Simulation summary

Al2O3: the α-Al2O3(0001) surface with 1 F, 1 O and 1 H added, structure 795493
functional: PBEsol
net change in energy since the start: 0.75 eV

Pt5InP (space group P4/mmm)
functional: r²SCAN
calculated band-gap energy: 0.0 eV

RbI2 (space group P21/c)
functional: r2SCAN+rVV10
magnetic moment: 0.0 μB per atom

Tl2Hg3Cl12 (space group P2/m)
functional: HSE06+D3
calculated lowest direct bandgap: 3.44 eV
crystallographic density Dx: 4.99 g/cm^3
ΔE vs. competing phases: 24 meV per atom

H|Ge1Si1|CN at −1.5% strain with 6×10¹² holes per cm²
functional: LDA (rigid bands)
electric-field-induced band gap shift: 42 meV

HO-Si(O)(O)-O-Si-CH3 dimer model with +1% imposed strain
functional: r2SCAN ΔSCF with a full core hole
O 1s binding energy shift: 1.02 eV
Si 2p binding energy shift of the right atom: 1.16 eV

orthorhombic antiperovskite Ba3SiO
functional: r2SCAN+rVV10
crystallographic density Dx: 4.99 g/cm^3
ΔE vs. competing phases: -32 meV per atom
cohesive energy (E_coh): 4.32 eV per atom

CrB-type ThPt (010) surface
functional: r2SCAN+rVV10
work function φ: 2.9 eV

ThTeIF (space group P21/m)
functional: r2SCAN+D4
crystallographic density Dx: 6.73 g/cm^3
ΔE vs. competing phases: 50 meV per atom

LaRu3Si2 (space group P6/mmm)
functional: r²SCAN
crystallographic density Dx: 8.27 g/cm^3
ΔE vs. competing phases: 96 meV per atom
cohesive energy (E_coh): 6.04 eV per atom
density of states at the Fermi level: 0.26 per eV per atom

Hf5Ge3Si (space group Pnma)
functional: r²SCAN
enthalpy of formation: -0.8 eV per atom

CaHPO4 (space group Cc)
functional: r²SCAN
calculated lowest direct bandgap: 6.50 eV

Rb4HfO4 (space group P-421c), H interstitial
functional: r2SCAN, against HSE06's band edges
Hi donor level below the CBM: 1.18 eV
acceptor level above the VBM: 3.28 eV
deepest defect level measured from the nearest band edge: 1.18 eV

Li3Pt2 (10-11) surface (space group R-3m)
functional: GGA-PBE
remark: perhaps lowered by a distortion
E_surf: 0.7 J/m2

CuScSe2 (space group C2/m), neutral Se monovacancy, Se-rich
functional: r²SCAN
formation energy E_f: 3.4 eV

Li3MgTcO6 (space group C2)
functional: HSE
calculated lowest direct bandgap: 2.36 eV